{"compound": "tetragonal ordered ZnS0.5Te0.5", "space_group": "I-42d", "method": "GW (G0W0 from HSE06)", "theoretical E_g^dir [eV]": 2.989}
{"compound": "cubic Ni7Si", "space_group": "Fm-3m", "system": "+1.2% uniaxial strain parallel to [111]", "method": "r2SCAN", "electronic DOS in a window of about ±0.2 eV centered on the Fermi energy [states/eV per atom]": 0.907, "spin polarization near E_F [%]": -59.31, "highest spin moment of any atom [Bohr magnetons]": 0.793}
{"compound": "orthorhombic Cu3AsS3Se", "space_group": "Ama2", "method": "PET-OMat-S (machine-learned potential)", "K_0 [GPa]": 70}
{"compound": "Ti3Ru4Ir2Al3", "space_group": "P-3m1", "method": "MACE-MPA-0 (machine-learned potential)", "C44 [GPa]": 121.8, "ν (Hill average)": 0.289, "isotropic aggregate V_P [km s⁻¹]": 6.330, "transverse sound velocity v_t of the polycrystalline aggregate [km s⁻¹]": 3.446, "Debye characteristic temperature from elastic data [K]": 472.0}